Simulation summary

[r²SCAN] lithium trifluoroberyllate (LiBeF3) (space group C2/c, monoclinic): me* (DOS) = 0.72 mₑ, effective density of states for electrons at room temperature = 1.5e+19 per cm³, spacing of the two lowest CBs = 3.01 eV, hole effective mass mp* = 5.1 mₑ, DOS effective mass m*_DOS (holes) = 8.1 mₑ, Nv at room temperature = 5.8e+20 per cm³
[r2SCAN+U+rVV10] Cs2LiVCl6 (space group P-3m1): me* (DOS) = 23 mₑ, effective density of states for electrons at room temperature = 2.8e+21 per cm³, ΔE to next CB (same spin) = 1.18 eV, DOS effective mass m*_DOS (holes) = 19 mₑ, Nv at room temperature = 2.1e+21 per cm³, spacing between the uppermost valence band and the next one of like spin = 0.02 eV
[r²SCAN] NbBa3KO6 (space group R-3c, rhombohedral): me* (DOS) = 3.1 mₑ, effective density of states for electrons at room temperature = 1.4e+20 per cm³, spacing of the two lowest CBs = 0.14 eV, hole effective mass mp* = 7.7 mₑ, DOS effective mass m*_DOS (holes) = 20 mₑ, Nv at room temperature = 2.2e+21 per cm³
[r²SCAN] AgSr5O6 (space group C2/m, monoclinic): me* (DOS) = 26 mₑ, effective density of states for electrons at room temperature = 3.3e+21 per cm³, ΔE to next CB (same spin) = 2.63 eV, hole effective mass mp* = 1.9 mₑ, DOS effective mass m*_DOS (holes) = 9.6 mₑ, Nv at room temperature = 7.5e+20 per cm³
[r2SCAN+U+rVV10] MnBC5O5Cl2 (space group Fdd2): me* (DOS) = 2.8 mₑ, effective density of states for electrons at room temperature = 1.2e+20 per cm³, spacing of the two lowest CBs = 0.00 eV, DOS effective mass m*_DOS (holes) = 24 mₑ, Nv at room temperature = 2.9e+21 per cm³, energy separation ΔE to the next valence band = 0.00 eV
[r²SCAN] tricalcium divanadate (Ca3V2O8) (space group R-3m, rhombohedral): me* (DOS) = 5.2 mₑ, effective density of states for electrons at room temperature = 2.9e+20 per cm³, spacing of the two lowest CBs = 0.24 eV, hole effective mass mp* = 2.5 mₑ, DOS effective mass m*_DOS (holes) = 4.0 mₑ, Nv at room temperature = 2e+20 per cm³
[r2SCAN+rVV10] Np3Li2KS8 (space group R3m, rhombohedral): me* (DOS) = 4.6 mₑ, effective density of states for electrons at room temperature = 2.5e+20 per cm³, ΔE to next CB (same spin) = 0.12 eV, absolute energy difference between the majority- and minority-spin conduction band edges = 1.07 eV, hole effective mass mp* = 9.6 mₑ, DOS effective mass m*_DOS (holes) = 7.1 mₑ
[r²SCAN] Na3Ca4(PO4)3(TeO3) (space group P63): me* (DOS) = 4.7 mₑ, effective density of states for electrons at room temperature = 2.5e+20 per cm³, spacing of the two lowest CBs = 0.42 eV, DOS effective mass m*_DOS (holes) = 22 mₑ, Nv at room temperature = 2.6e+21 per cm³, energy separation ΔE to the next valence band = 0.00 eV
[r2SCAN+rVV10] Ba2ScCl7 (space group P21/c): me* (DOS) = 7.5 mₑ, effective density of states for electrons at room temperature = 5.2e+20 per cm³, spacing of the two lowest CBs = 0.00 eV, hole effective mass mp* = 5.4 mₑ, DOS effective mass m*_DOS (holes) = 4.0 mₑ, Nv at room temperature = 2e+20 per cm³
[r²SCAN] Na3Mg2RuO6 (space group C2/m): me* (DOS) = 12 mₑ, effective density of states for electrons at room temperature = 1e+21 per cm³, ΔE to next CB (same spin) = 0.02 eV, hole effective mass mp* = 3.9 mₑ, DOS effective mass m*_DOS (holes) = 4.4 mₑ, Nv at room temperature = 2.3e+20 per cm³
[r2SCAN+U] CaVB2O6 (space group P-1, triclinic): me* (DOS) = 3.6 mₑ, effective density of states for electrons at room temperature = 1.7e+20 per cm³, ΔE to next CB (same spin) = 0.00 eV, absolute energy difference between the majority- and minority-spin conduction band edges = 0.81 eV, hole effective mass mp* = 3.6 mₑ, DOS effective mass m*_DOS (holes) = 3.4 mₑ
[r²SCAN] Cu6OF11 (space group P1, triclinic): me* (DOS) = 8.8 mₑ, effective density of states for electrons at room temperature = 6.5e+20 per cm³, ΔE to next CB (same spin) = 0.16 eV, hole effective mass mp* = 18 mₑ, DOS effective mass m*_DOS (holes) = 13 mₑ, Nv at room temperature = 1.2e+21 per cm³
[r2SCAN+rVV10] Sm(OH)2Br (space group P21/m): me* (DOS) = 0.94 mₑ, effective density of states for electrons at room temperature = 2.3e+19 per cm³, spacing of the two lowest CBs = 0.79 eV, hole effective mass mp* = 1.5 mₑ, DOS effective mass m*_DOS (holes) = 2.2 mₑ, Nv at room temperature = 8.5e+19 per cm³
[r2SCAN+rVV10] Ba2(CN2)BrCl (space group Cm): me* (DOS) = 0.56 mₑ, effective density of states for electrons at room temperature = 1.1e+19 per cm³, spacing of the two lowest CBs = 0.51 eV, hole effective mass mp* = 11 mₑ, DOS effective mass m*_DOS (holes) = 21 mₑ, Nv at room temperature = 2.4e+21 per cm³
[r2SCAN+rVV10] AuRb6Br2Cl3 (space group C2/m, monoclinic): me* (DOS) = 2.0 mₑ, effective density of states for electrons at room temperature = 7.4e+19 per cm³, spacing of the two lowest CBs = 0.31 eV, hole effective mass mp* = 3.7 mₑ, DOS effective mass m*_DOS (holes) = 7.1 mₑ, Nv at room temperature = 4.8e+20 per cm³
[r2SCAN+rVV10] HgCeCsTe3 (space group Cmcm, orthorhombic): me* (DOS) = 0.36 mₑ, effective density of states for electrons at room temperature = 5.5e+18 per cm³, ΔE to next CB (same spin) = 0.15 eV, DOS effective mass m*_DOS (holes) = 28 mₑ, Nv at room temperature = 3.8e+21 per cm³, spacing between the uppermost valence band and the next one of like spin = 0.00 eV